With DD-PBE0 on HSE06 geometries, we obtain for the Zn_Si–Zn_Si center in Si (elemental silicon) (charge +1, spin 1/2, about C2h symmetry, nucleus: Si with 3 Si at 2.33 to 2.36 Å and 1 Zn at 2.41 Å, 4.05 Å from the atom with the most spin, mean of 4 alike) (remark: probably depends on the cell's size; sensitive to the k-mesh) an integrated spin magnetization in the atom's Voronoi volume of 0.030 electrons.